{"formula": "TaMoN", "sg": "P4/nmm", "case": "point defect Au_Mo, 1 in 8", "xc": "TASK", "density of states within about 0.4 eV of the Fermi level [states/eV per atom]": 0.336}
{"formula": "Sr2InAs2", "sg": "Cc", "case": "point defect V_In×, 30-atom cell", "xc": "DFT-r2SCAN", "density of states within about 0.4 eV of the Fermi level [states/eV per atom]": 0.169}
{"formula": "Ti4P3", "sg": "I-43d", "case": "point defect Ti_i×, 28-atom cell", "xc": "SCAN", "density of states within about 0.4 eV of the Fermi level [states/eV per atom]": 0.612}
{"formula": "Cu3AsSe4", "sg": "P-43m", "xc": "DFT-PBEsol", "density of states within about 0.4 eV of the Fermi level [states/eV per atom]": 0.463, "shear modulus (Hill average) [GPa]": 20.78, "Young's modulus (Hill average) [GPa]": 56.96, "elastic constant C11 [GPa]": 92.07, "elastic constant C12 [GPa]": 63.66, "elastic constant C44 [GPa]": 26.83, "experiment": "Cu3AsSe4 (I-42m): shear modulus 25.2 GPa (298 K, ultrasound), Young's modulus 70 GPa (298 K)"}
{"formula": "Bi2Te3-type In2Te3", "case": "point defect Ca_In, 1 in 14", "xc": "DFT (LDA)", "remark": "doubtful: the cells may differ in a second way, such as a distortion that only some of them made, so their differences needn't come from the stated change", "density of states within about 0.4 eV of the Fermi level [states/eV per atom]": 0.391}
{"formula": "NiPtBi2O8", "sg": "P2/m", "case": "neutral Ni-on-Bi antisite, 24-atom cell", "xc": "r2SCAN+rVV10", "density of states within about 0.4 eV of the Fermi level [states/eV per atom]": 0.420, "spin polarisation near the Fermi level [%]": -3.68, "net spin moment of the cell [μB]": 4.52, "largest spin moment on one atom [μB]": 1.396}
{"formula": "V6WGe", "sg": "Pm-3", "case": "point defect Ge_V×, 32-atom cell", "xc": "DFT-PBEsol", "density of states within about 0.4 eV of the Fermi level [states/eV per atom]": 0.938}
{"formula": "Sn4As3Se", "sg": "Cmmm", "xc": "DFT-PBEsol", "density of states within about 0.4 eV of the Fermi level [states/eV per atom]": 0.446}
{"formula": "Au4Cu3", "sg": "I4/mmm", "case": "point defect V_Cu× (13-fold site), 35-atom cell", "xc": "DFT-PBEsol", "density of states within about 0.4 eV of the Fermi level [states/eV per atom]": 0.305}
{"formula": "ordered Ba0.75Sr0.25Au", "sg": "Im-3m", "case": "point defect N_i×, 32-atom cell", "xc": "DFT-r2SCAN", "density of states within about 0.4 eV of the Fermi level [states/eV per atom]": 0.630}
{"formula": "LaAu2ZnGa", "sg": "I-4m2", "xc": "DFT-r2SCAN", "density of states within about 0.4 eV of the Fermi level [states/eV per atom]": 0.566}
{"formula": "ScRh6As4", "sg": "P-6m2", "case": "point defect V_As× (9-fold site), 33-atom cell", "xc": "SCAN", "remark": "doubtful: the average over energy may be far from the value at the Fermi level itself, and can even change the other way", "density of states within about 0.4 eV of the Fermi level [states/eV per atom]": 0.491}
{"formula": "Mo5Ir4Rh", "sg": "P4/mmm", "xc": "r2SCAN+SOC", "density of states within about 0.4 eV of the Fermi level [states/eV per atom]": 0.581}
{"formula": "L12 AuCu3", "case": "point defect Ga_Au, 1 in 8", "xc": "OFR2", "density of states within about 0.4 eV of the Fermi level [states/eV per atom]": 0.308}
{"formula": "Ta3PbS6", "sg": "P63/mcm", "xc": "DFT-HSE06", "density of states within about 0.4 eV of the Fermi level [states/eV per atom]": 0.240}
{"formula": "LaGe", "sg": "P21/m", "xc": "DFT-PBEsol", "density of states within about 0.4 eV of the Fermi level [states/eV per atom]": 0.802}
{"formula": "CaScTiPt2", "sg": "I-4m2", "xc": "HISS", "density of states within about 0.4 eV of the Fermi level [states/eV per atom]": 0.579}
{"formula": "V6RhSi", "sg": "Pm-3", "xc": "DFT-HSE06", "density of states within about 0.4 eV of the Fermi level [states/eV per atom]": 0.743}
{"formula": "Sc2Ni3Ge2", "sg": "Cm", "xc": "BEEF-vdW", "density of states within about 0.4 eV of the Fermi level [states/eV per atom]": 0.671}
{"formula": "Fe4CoPt3", "sg": "C2/m", "case": "point defect Ag_Pt (next to 4 Co and 8 Fe), 1 in 12", "xc": "DFT (LDA)", "remark": "doubtful: the result may owe much to the strain of another method's geometry", "density of states within about 0.4 eV of the Fermi level [states/eV per atom]": 0.905, "spin polarisation near the Fermi level [%]": -44.73}
{"formula": "FeAl6", "sg": "Cmcm", "case": "point defect Ni_Al (site 3 of 3), 1 in 24", "xc": "DFT-PBEsol", "density of states within about 0.4 eV of the Fermi level [states/eV per atom]": 0.328}
{"formula": "MgYPt2P2", "sg": "P63/mmc", "case": "Lu substituting for Y, 1 in 6", "xc": "DFT-r2SCAN", "density of states within about 0.4 eV of the Fermi level [states/eV per atom]": 0.334}
{"formula": "Mg2Ir5AlB2", "sg": "P4/mbm", "case": "point defect C_i×, 40-atom cell", "xc": "r2SCAN+SOC", "density of states within about 0.4 eV of the Fermi level [states/eV per atom]": 0.218}
{"formula": "ordered W0.75Mo0.25", "sg": "P4/mmm", "case": "point defect Mo_W× (next to 4 Mo and 4 W), 32-atom cell", "xc": "DFT-HSE06", "density of states within about 0.4 eV of the Fermi level [states/eV per atom]": 0.353}
{"formula": "Ta2CrSe4Te2", "sg": "P3m1", "case": "point defect Cl_Se (site 4 of 4), 6.25% Cl", "xc": "DFT-PBEsol", "density of states within about 0.4 eV of the Fermi level [states/eV per atom]": 0.560, "largest spin moment on one atom [μB]": 0.000}
{"formula": "Zr5Sn3", "sg": "P63/mcm", "case": "Sb substituting for Sn, 1 in 12", "xc": "SOGGA", "density of states within about 0.4 eV of the Fermi level [states/eV per atom]": 0.685}
{"formula": "Hf3VCN3", "sg": "Amm2", "case": "neutral vanadium antisite on the Hf site (next to 1 C and 5 N), 32-atom cell", "xc": "DFT (LDA)", "density of states within about 0.4 eV of the Fermi level [states/eV per atom]": 0.454, "spin polarisation near the Fermi level [%]": 8.12, "net spin moment of the cell [μB]": 3.229, "largest spin moment on one atom [μB]": 0.862}
{"formula": "Nb4AgSnC2", "sg": "P-6m2", "xc": "DFT-r2SCAN", "density of states within about 0.4 eV of the Fermi level [states/eV per atom]": 0.517}
{"formula": "Ti6Sn2Pt", "sg": "P-62m", "xc": "DFT-r2SCAN", "density of states within about 0.4 eV of the Fermi level [states/eV per atom]": 0.957}
{"formula": "Sc6NbO12", "sg": "R-3", "case": "point defect V_Sc×, 38-atom cell", "xc": "DFT-HSE06", "density of states within about 0.4 eV of the Fermi level [states/eV per atom]": 0.266}
{"formula": "Ca3Au4Zn7", "sg": "P-1", "xc": "DFT-HSE06", "density of states within about 0.4 eV of the Fermi level [states/eV per atom]": 0.340}
{"formula": "C15 Laves phase TaV2", "case": "point defect Co_V, 1 in 16", "xc": "DFT-r2SCAN", "density of states within about 0.4 eV of the Fermi level [states/eV per atom]": 0.949}